Simulation summary

Within PBE, the neutral carbon vacancy in Sc4C3N (#221) (32-atom cell) is found to have a near-Fermi-level density of states (DOS, window half-width ≈ 0.4 eV) of 0.533 states/eV per atom.
Cu2CdSn (#187) was studied in MACE-MPA-0 (machine-learned potential), where its minimum optical phonon frequency ω_min at the Γ point (imaginary modes negative) equals 88.64 cm⁻¹.
A (100) film of PdSn (about 9 Å thick) was studied in PBE, where its lattice parameter a equals 3.993 Å, its length of lattice vector b equals 6.433 Å, its mean nearest-neighbor separation equals 2.705 Å and its thickness excluding van der Waals radii equals 8.354 Å.
The (11-20) surface of NiCoO2 (R-3m) (7.0 Å film) was studied in PET-OMat-S (machine-learned potential), where its E_surf equals 0.9 J/m2.
a (11-20)-oriented ordered In0.5Al0.5P0.5As0.5 surface (#156) (4.1 Å film) was studied in PET-MAD-S 1.6 (machine-learned potential), where its E_surf equals 0.6 J/m2.
HfTi2Ta3N6 (#25) was studied in PET-OMAD-S (machine-learned potential), where its ΔEf equals -1.5 eV per atom.
The (10-10) surface of hcp Ag (P63/mmc) (12.4 Å film) was studied in SCC-DFTB (tight binding), where its near-Fermi-level density of states (DOS, window half-width ≈ 0.2 eV) equals 0.345 states/eV per atom.
Within PBE, ordered Hf0.5Zr0.5C (#59) is found to have a near-Fermi-level density of states (DOS, window half-width ≈ 0.4 eV) of 0.148 states/eV per atom.
Within PBEsol, the (11-20) surface of Cu4Al3 (R-3m) (4.0 Å film) is found to have a computed energy gap of 0.0 eV. As measured, bulk Cu4Al3 (monoclinic) has a band gap of 0 eV (metallic, no gap).
The (110) surface of VPtSi (F-43m) (6.2 Å film) was studied in SevenNet-l3i5 (machine-learned potential), where its E_surf equals 1.4 J/m2.
ordered CsYHgSe2.5S0.5 (#38) was studied in MACE-MPA-0 (machine-learned potential), where its polycrystalline transverse sound velocity equals 1.622 km/s and its Debye temperature from elastic constants equals 168.3 K.
ordered In0.25Al0.75 (#47) was studied in LDA, where its near-Fermi-level density of states (DOS, window half-width ≈ 0.2 eV) equals 0.415 states/eV per atom.
Within PBE, the (010) surface of SnSiO4 (Cmmm) (9.8 Å film) is found to have an E_surf of 1.1 J/m2.
Within PET-OMat-S (machine-learned potential), ordered Sr3.5Ca0.5InBi (#42) is found to have a polycrystalline transverse sound velocity of 1.547 km/s and a Debye temperature from elastic constants of 149.7 K.
Within PBE, CoNiSi4 (#129) is found to have a lattice parameter a of 3.798 Å, a c lattice constant of 10.83 Å, a theoretical density of 4.891 g/cm3, a mean nearest-neighbor separation of 2.313 Å and a minimum nearest-neighbour distance of 2.295 Å.
OsFeNi6 (#12) was studied in PBE, where its near-Fermi-level density of states (DOS, window half-width ≈ 0.4 eV) equals 1.246 states/eV per atom, its spin polarization near EF equals -14.77 % and its maximum spin magnetic moment on a single atom equals 2.915 μB.
Within r²SCAN+D3(BJ), a neutral Hf vacancy in HfPtS4 (C2/m) (36-atom cell) is found to have an average outward displacement of the defect's nearest neighbors of -0.380 Å and a greatest distance moved by any host atom of 0.767 Å.
A sheet of TiSnS4 (P2/m) (2 layers) was studied in vdW-DF, where its CBM depth below vacuum equals 6.5 eV.
MgZnScAl3O8 (#160) was studied in rigid-ion Morse (force field), where its shear modulus (VRH average) equals 82.24 GPa, its E_Hill equals 217.2 GPa, its highest Γ-point phonon frequency of the simulation cell equals 908.9 cm⁻¹, its ΔE_mix vs. F-43m MgZnAl4O8 and F-43m MgZnSc4O8 equals 48.10 meV atom⁻¹, its ν (Hill average) equals 0.320 and its vL (polycrystal) equals 8.759 km/s.
Within PBEsol, a (100)-oriented ordered Sc0.6Al0.4N surface (#12) (17.7 Å film) is found to have an E_surf of 3.4 J/m2.
a (100)-oriented Ga3As2Sb surface (#44) (4.1 Å film) was studied in PBE0@PBE, where its computed direct band gap equals 2.882 eV.
Within MACE-MPA-0 (machine-learned potential), ordered Ge1.5SnSi0.5N4 (#6) is found to have a shear modulus (VRH average) of 49.82 GPa, an E_Hill of 132.9 GPa and a highest Γ-point phonon frequency of the simulation cell of 809.1 cm⁻¹.
Bromine at the sulfur position in O3-type sodium chromium disulfide (#166) (1 in 14) was studied in r²SCAN, where its lattice parameter a equals 3.613 Å, its c lattice constant equals 19.40 Å, its average distance from the dopant site to its 3 nearest neighbors equals 2.741 Å and its volume change per atom equals 2.316 %.
Within PBEsol, a (11-20)-oriented ScZnAlO4 surface (#160) (8.0 Å film) is found to have a CBM depth below vacuum of 2.9 eV.
The neutral tellurium vacancy (next to 1 Bi and 5 Sb) in BiSb3Se2Te4 (#1) (30-atom cell) was studied in PBE+D3(BJ), where its average outward displacement of the defect's nearest neighbors equals -0.137 Å and its greatest distance moved by any host atom equals 0.462 Å.
Within PBE, the neutral nitrogen vacancy (site 5 of 6) in Ga5InN6 (#156) (48-atom cell, from the pure elements) is found to have an E_form of 3.0 eV.
A sheet of HfNb3S8 was studied in PET-MAD-S 1.6 (machine-learned potential) (remark: doubtful: the cell and its end members may not have kept one structure), where its mixing energy relative to isostructural HfS2 and NbS2 sheets equals 10.68 meV atom⁻¹.
Gallium at the silicon position in ordered CdGe0.5Si0.5O3 (#146) (1 in 4) was studied in r²SCAN+D3(BJ), where its substitution energy E_sub equals 4.6 eV.
Within PBE, FeNi5O6 (C2/m) (remark: not the ground state) is found to have a lattice parameter a of 15.57 Å, a length of lattice vector b of 2.997 Å and a c lattice constant of 5.195 Å.
Within PBE, Nb substituting for Ge in Zn2HfGeO6 (R3) (1 in 4) is found to have a net spin magnetization integrated over the cell of 0.926 μB and a maximum spin magnetic moment on a single atom of 0.398 μB.
Within MACE-MPA-0 (machine-learned potential), SnSi4C5 (I-4m2) is found to have an atomic volume of 12 Å³/atom.
A two-dimensional structure of boron nitride (#187) (4 layers) was studied in r²SCAN+rVV10, where its mean nearest-neighbor separation equals 1.443 Å and its average layer-to-layer distance equals 3.272 Å.